Simulation summary

crystal & space group & system & functional & remark & result \\
\hline
H-terminated Si(100)-(2×1) with one H per dimer atom & - & reaction Si-H* + Ir(acac)3 → Si-Ir(acac)2* + Hacac (ligand exchange on a hydrogen-ended surface), surface cell area 1.18 nm² & HSE06-D3(BJ)//r2SCAN+rVV10 & not checked against measurements; a structure isn't fully relaxed; crowded by its periodic images & transition-state energy (relative to the separated reactants) 1.07 eV \\
Σ17 (223)[1-10] symmetric tilt grain boundary in fluorite NiSi2 & - & - & r2SCAN & not checked against measurements; a lower structure may exist; may depend on the cell's size & work of separation 1.78 J/m² \\
wurtzite AlN with Zn on 8.33% of the cation sites and Hf on 8.33% of the cation sites & - & stress-free, one quasi-random Al40Zn4Hf4N48 cell & LDA & not checked against measurements & lattice constant a 3.143 Å; lattice constant c 4.970 Å \\
beta-Si3N4 & P63/m, hexagonal & Ti-on-Si substitution next to a N-site vacancy (TiSi–VN), charge -2, spin 1/2, on the N site with 3 Si at a mean 1.74 Å, about Cs symmetry, nucleus: Si with 3 N at 1.78 to 1.81 Å, 2.57 Å from the atom with the most spin, mean of 2 alike & HSE06 & the isotropic part lacks core polarization & isotropic ²⁹Si hyperfine coupling a 75.4 MHz; axial ²⁹Si hyperfine coupling b (A∥ = a + 2b) -2.10 MHz \\